[HISS] chlorine substituting for oxygen in amorphous InGaZnO4 with a low density of 5.53 g/cm³, fourfold-coordinated O site, originally 1.86 Å from Ga, 1.94 Å from Zn, 2.32 and 2.40 Å from two In (remark: a learned potential made the glass; not checked against measurements; one site in one model; includes a lasting rearrangement of the glass; a lower form of another sort isn't counted): Fermi level, counted upwards from the conduction band minimum, at which the ion takes two electrons and parts into a neutral O vacancy and a distant ion (charge +1) = -0.06 eV